DFT results

## Al(CH3)3* → Al(CH3)2* + CH3* on the (111) face of Al3Sc, Al/Sc-terminated, with 4.3 N(CH3)2 nm⁻² preadsorbed, surface cell area 1.16 nm²
RPBE//rev-vdW-DF2 results
remark: the saddle has no imaginary mode on a rigid slab; the layer rearranges into a higher form than its reference, and a lower one may exist; the barrier may be too low, as DFT didn't follow the whole path; it binds differently on the clean surface
energy of the transition state less that on the clean surface, both relative to the gas: 2.02 eV

## amorphous GeSe2, reaction Ge-Se + HBr → Ge-Br + H-Se of one molecule with one Ge-Se bond, at one 2.39 Å bond picked for a low transition state, with the attacked Ge bonded to 4 Se, and the leaving Se to 2 Ge at an angle of 103° to the bond, in the product
r2SCAN+rVV10 results
remark: a learned potential made the glass
Bader charge of the attacked Ge: 1.05 e
Bader charge of the leaving Se: -0.20 e
Bader charge of the molecule's Br: -0.42 e
Bader charge of the transferred H: -0.04 e

## TaN(100) (cubic, clean, distorted), surface Ta atom (bonded to 5 N and H, and to C of the adsorbate; 0.6 Å below the adsorbate-free surface's top heavy atom) beside intact adsorbed GaEt3, at a coverage of 0.65/nm²
RPBE ΔSCF on r2SCAN+rVV10 geometries results
remark: its lab check passed, but had no case like this; the thin slab distorts; the surface is metastable, as it has a lower form; the slab is probably too thin, so it may be 0.4 eV off
core-level Ta 4f7/2 binding-energy shift (relative to the substrate's own line): -0.11 eV

## Ni2Si (dinickel silicide) (space group Pnma), vacancy-mediated Hf diffusion, Ni-substitutional, in a pair with V_Ni, axes chosen so that c > a > b, rich limits at Δμi = 0 or zero vacancy formation energy, whichever is reached first, without other compounds
optB86b-vdW on r2SCAN geometries results
remark: the same calculation in r2SCAN missed its lab check; diffusion in real samples may be far faster
activation energy of diffusion with equilibrium vacancies (Ni-rich): 2.63 eV
activation energy of diffusion with equilibrium vacancies (Si-rich): 1.82 eV

## vacant O site near the interface of orthorhombic-phase HfO2(100) on amorphous Al2O3, 5.9 Å into orthorhombic HfO2 from interface 1, site bonded to 3 Hf
HSE results
remark: one site in one model
net spin moment (charge state -2): 0.00 μB
shortest distance across the vacancy, Hf-Hf (charge state -2): 3.05 Å

## OH-terminated α-Al2O3(0001) with 15.3 bridging OH nm⁻², band of the antisymmetric deformation of CH3 bonded to C (mixed with the scissor of CH2 bonded to C and Ru; C-C stretch of C bonded to three C and Ru; 6 modes per cell) at the reacting site after the step Ru(dmbd)(CO)3 → Ru(dmbd)(CO)2* + CO (dmbd = 2,3-dimethylbutadiene), cell area 1.4 nm²
r2SCAN+rVV10 results
remark: not checked against measurements; the product may have lower forms
infrared intensity (per cell, field normal to the surface): 13 km/mol

## Al2 As1 Sb1 (space group P-4m2), Cu interstitial (Cu_i), alloy with ordered site occupancies
HSE results
remark: a lower state may be missing; this method missed its lab check
highest stable charge: 1 e
lowest stable charge: 0.00 e

## alpha-gallium nitride, Nb substitutional on Ga (NbGa), charge 0, spin 1, about C3v symmetry, nucleus: N with 4 Ga at 1.94 to 1.95 Å, 4.44 Å from the atom with the most spin, mean of 6 alike
HSE results
isotropic ¹⁴N hyperfine coupling a: 0.76 MHz
axial ¹⁴N hyperfine coupling b (A∥ = a + 2b): 0.10 MHz
quadrupole coupling eQVzz/h of ¹⁴N: -0.10 MHz
field-gradient asymmetry η: 0.64
net spin on the atom (in its Voronoi cell): 0.003 electrons
net p spin on the atom (in its PAW sphere): 0.001 electrons

## β-Si3N4 (space group P63/m), Mg on Si's site next to Ti on Si's site, charge -1, spin 1/2, about C1 symmetry, nucleus: N with 3 Si at 1.74 to 1.76 Å, 2.86 Å from the atom with the most spin
DD-PBE0 on HSE06 geometries results
isotropic ¹⁴N hyperfine coupling a: 5.15 MHz
axial ¹⁴N hyperfine coupling b (A∥ = a + 2b): 4.36 MHz
quadrupole coupling eQVzz/h of ¹⁴N: -1.61 MHz
net spin on the atom (in its Voronoi cell): 0.074 electrons

## silicon (amorphous, hydrogenated, 10 at.% H, cell formula H12Si108), reaction Si-Si + HCl → Si-Cl + H-Si of one molecule with one Si-Si bond, average of 2 typical bonds
rev-vdW-DF2 on r2SCAN+rVV10 geometries results
remark: barely checked against measurements; a learned potential made the glass; some cells of the glass have a lower form; probably about 0.2 eV too low, to judge by coupled cluster on molecules; many such bonds gave no path; the molecule may have easier ways to react; at some sites the attacked bond doesn't fully break
transition-state energy (relative to the free gas and the empty glass): 0.64 eV

## HfO2 (space group Pca21), Si on Hf's site next to Ta on Hf's site, in its lowest form at each charge
r²SCAN results
remark: not checked against measurements
relaxation volume (charge +1, Fermi level at the valence band top): -2.6 Å³
relaxation volume (charge +1, Fermi level at the conduction band bottom): -0.8 Å³
slope of the formation energy with tensile biaxial strain in the (001) plane (charge +1, Fermi level at the valence band top): -50 meV/%
slope of the formation energy with tensile strain under uniaxial stress along [100] (charge +1, Fermi level at the valence band top): -94 meV/%

## amorphous Ga-Zn-O with Ga:Zn = 2:1, Zn atom (bonded to 4 O; 3.36 Å from the defect) at an O vacancy (charge 0; the missing O was bonded to 3 Ga; nearest metals Ga at 1.5 Å, Ga at 1.9 Å, Ga at 2.2 Å, Ga at 3.1 Å and Zn at 3.4 Å)
r²SCAN results
remark: such values missed their lab check; a learned potential made the glass; includes a lasting rearrangement of the glass
quadrupole coupling C_Q of ⁶⁷Zn: 21.6 MHz
field-gradient asymmetry η: 0.28

## first intermediate in the aqueous oxidation of the Si-Si bond of Si(OH)3-Si(SiH3)3 (a cluster model of silicon) by peracetic acid, 3 further explicit waters, etchant at 1 mol/L, multistep oxidation; at this point: adduct
B3LYP-D4/C-PCM results
Si-Si distance (bond to the leaving group): 2.377 Å

## the aqueous cleavage of the Mo-O bond of MoO2(OH)-OMoO2OH (a cluster model of MoO3) by two HF, 3 further explicit waters, etchant at 1 mol/L, its parts already together, a path on which the metal first binds the new group
r2SCAN-D4/SMD//B3LYP-D4 results
remark: this method missed its lab check; a lower path may exist; the metal has fewer neighbors than in many solids, so may react far more easily than its film; the metal may hold too few waters; ωB97M-V's barriers on metals are below measured ones; forms with a further bridge, which can be much lower, were left out
Gibbs energy barrier at 25 °C (largest rise from the reactants or any minimum reached first): 29.0 kJ/mol
log10 of the Eyring rate per bond in s⁻¹ (25 °C, 1 mol/L of preassociated etchant): 7.7

## GaP (F-43m) with Si on 6.25% of the P sites (1.5×10²¹ cm⁻³), periodic array of neutral dopants, at the undoped r2SCAN lattice, no spin-orbit coupling
r²SCAN results
remark: not checked against measurements
Fermi level below the valence band edge (undoped host with as many holes in jellium): 0.333 eV

## nitrided SiO2/4H-SiC(11-20), N atom (bonded to 3 Si at 1.75 to 1.77 Å; 5.9 Å from the defect's centre; 0.9 Å into the 4H-SiC from the interface) at interstitial H (charge -1; 3.5 Å into the amorphous SiO2 from the interface) in a stack
HSE results
remark: one small model of the interface
intrinsic-atomic-orbital (IAO) charge of N (ground state): -1.08 e

## monoclinic zirconia (space group P2_1/c), Be substitutional on Zr (BeZr), charge -1, spin 1/2, about C1 symmetry, nucleus: Zr with 7 O at 2.05 to 2.21 Å, 2.2 Å from the atom with the most spin
HSE results
remark: this charge is never the stable one
quadrupole coupling eQVzz/h of ⁹¹Zr: -29.8 MHz
field-gradient asymmetry η: 0.85
net spin on the atom (in its Voronoi cell): -0.016 electrons
net s spin on the atom (in its PAW sphere): -0.003 electrons
net p spin on the atom (in its PAW sphere): -0.001 electrons
net d spin on the atom (in its PAW sphere): -0.012 electrons

## the aqueous cleavage of the In-N bond of In(OH)F(H2O)-NHIn(OH)2(H2O) (a cluster model of InN) by HF2⁻, 3 further explicit waters, etchant at 1 mol/L, a path on which the metal first binds the new group
ωB97M-V/SMD//B3LYP-D4 results
remark: this method missed its lab check; includes the metal's uptake of water; the metal may hold too few waters; forms with a further bridge, which can be much lower, were left out
Gibbs energy of the product complex relative to the separated reactants (25 °C): -69.7 kJ/mol

## O vacancy with added H near the amorphous La2O3/amorphous SiO2 interface, distance from interface 1 into the amorphous La2O3: 2.4 Å
TASK results
remark: one site in one model; the glass itself may hold the carrier; includes a wider rearrangement of the stack; the same calculation in HSE06 missed its lab check
transition level above valence band of amorphous La2O3 (0/-1): 4.17 eV

## SiC (silicon carbide) (space group F-43m), Nb_Si at the C-core Lomer edge dislocation, Burgers vector 1/2⟨110⟩, line along ⟨110⟩, glide plane (001), core structure: 5/7 ring, one defect per 12.3 Å of line
r²SCAN results
remark: not checked against measurements; the crystal between the cell's cores is strongly sheared
transition level above the bulk valence band (+1/0, at the core): 1.14 eV

## Ta_W substitutional defect in amorphous Ru46W28N26, average over sites
PBEsol on r2SCAN geometries results
remark: not checked against measurements; a learned potential made the glass; only 2 sites gave a value
substitution energy (against bulk Ta and bulk W): -1.23 eV

## SiH3CH3 adsorbed on Si-terminated NbSi2(10-12) precovered with 9.1 Cl per nm², surface cell area 1.53 nm²
optB88-vdW//rev-vdW-DF2 results
remark: the layer has a lower arrangement that the search missed; the search may have missed a lower arrangement of the layer; may include a further rebuilding of the surface; a rough estimate, and no saddle
energy to press the molecule through the layer, relative to the gas: 0.74 eV

## sinoite (disilicon dinitride oxide), oxygen–silicon divacancy (VO–VSi), most favourable atomic arrangement for each defect charge
DD-r2SCAN results
remark: not checked against measurements
relaxation volume (charge -1, Fermi level at the valence band top): 6.5 Å³
relaxation volume (charge -1, Fermi level at the conduction band bottom): -3.6 Å³

## bare TiN(100), Si atom (in SiH2; bonded to 2 H, and to N of the surface) of the adsorbed product of the step SiH3* → SiH2* + H* (earlier: SiH3(NiPr2) dissociates at its bond to NiPr2), coverage 0.86 per nm²
r2SCAN ΔSCF on r2SCAN+rVV10 geometries results
remark: its lab check passed, but had no case like this; the product may have lower forms
core-level Si 2p3/2 binding energy (from the Fermi level, calibrated to one measured line): 100.50 eV

## amorphous In-Ga-Zn oxide (In:Ga:Zn = 1:3:2), Zn atom (with a share of the trapped electrons; neighbours O at 1.94 and 1.97 Å; nearest metal Ga at 2.49 Å; 1.16 Å from the defect) at an O vacancy with one H 3.6 Å away (charge -1; as H on metal; the missing O was bonded to 1 Ga and 3 Zn; the metals nearest to the vacant site are Zn at 1.2 Å, Ga at 1.6 Å, Zn at 2.4 Å, Ga at 3.0 Å and Ga at 3.5 Å)
r²SCAN results
remark: a learned potential made the glass; metals trap two of the electrons, and in HSE06 such forms are almost never as stable as charge +1
gain of s electrons in the atom's sphere (relative to the same atom without the defect): 0.14

## zinc-blende GeSi, Au substitutional on Si (AuSi), ordered host, 1×10²⁰ defects per cm³ in charge state +1, excluding free-carrier scattering
PBEsol (partly with r2SCAN force constants) + T-matrix and Boltzmann transport results
remark: the same calculation in r2SCAN missed its lab check on dopants that give free carriers; rough, as its electronic state depends on the k-points; the real, disordered material conducts heat much less well; the force constants are rough
mean phonon-defect scattering rate from the mass change alone (0.5 THz): 0.071 ns⁻¹
mean phonon-defect scattering rate from the mass change alone (1 THz): 1.7 ns⁻¹
mean phonon-defect scattering rate from the mass change alone (1.5 THz): 27 ns⁻¹
mean phonon-defect scattering rate from the mass change alone (2 THz): 190 ns⁻¹
mean phonon-defect scattering rate from the mass change alone (3 THz): 33 ns⁻¹
mean phonon-defect scattering rate from the mass change alone (4 THz): 35 ns⁻¹

## H-terminated Ge(111) (one H per surface Ge atom), band of the umbrella of CH3 bonded to Si (3 modes per cell) at the reacting site after the step Ge-H* + SiMe3(NMe2) → Ge-SiMe3* + HNMe2, cell area 1.2 nm²
GGA-PBEsol results
remark: the product may have lower forms
harmonic wavenumber (intensity-weighted mean): 1209 cm-1

## first transition state in the aqueous cleavage of the Ga-O bond of Ga(OH)2(H2O)-OIn(OH)2(H2O) (a cluster model of an oxide of In, Ga, Zn or Sn, such as IGZO or ITO) by HF with H3O⁺, 3 further explicit waters, etchant at 1 mol/L, its parts already together, a path on which the metal first binds the new group; at this point: Ga-F forms
ωB97M-V/SMD//B3LYP-D4 results
Ga-O Wiberg bond order (bond to the leaving group): 0.48
Ga-F Wiberg bond order (forming bond): 0.17

## Al2 Ti1 (space group Cmmm), O–vacancy complex (O_i–V_Ti), with b the longer of the a and b axes
LAK + defect scattering theory results
remark: not checked against measurements
residual resistivity in the dilute limit (averaged over directions): 57.3 μΩ cm per at.%

## (In + V)-doped rutile TiO2 (16-f.u. cell, Ti sites substituted with 1 In and 1 V), lowest-energy configuration found, relaxed to zero stress, space group Cm, parent rutile axes with a ≤ b
r2SCAN+rVV10 results
remark: not checked against measurements; undoped rutile TiO2 comes out much too soft; includes local shifts around the defects
mean polar displacement of Ti along a: 0.009 Å
mean polar displacement of Ti along b: 0.009 Å
mean polar displacement of Ti along c: 0.054 Å

## Al7 B1 N8 (space group Cm), Au substitutional on Al (AuAl), atomically ordered alloy, substitution at the 4b Wyckoff site, 4 neighbouring N atoms, average site–N distance 1.90 Å
r²SCAN results
distance from the Au atom to its nearest neighbour, N (charge +2): 2.09 Å
displacement of the Au atom from the lattice site (charge +2): 0.48 Å
distance from the Au atom to its nearest neighbour, N (charge +1): 2.08 Å
displacement of the Au atom from the lattice site (charge +1): 0.51 Å
distance from the Au atom to its nearest neighbour, N (charge 0): 2.08 Å
displacement of the Au atom from the lattice site (charge 0): 0.57 Å

## OH-terminated α-cristobalite SiO2(101) with 4.9 single Si-OH groups per nm², band of the skeletal bend at CH bonded to two C (the lower in wavenumber of 2 such; one mode per cell) at the reacting site after the step O-H* + SiPh(OMe)3 → O-SiPh(OMe)2* + MeOH, cell area 1.6 nm²
r2SCAN+rVV10 results
remark: the product may have lower forms
share of the named motion in the band: 60 %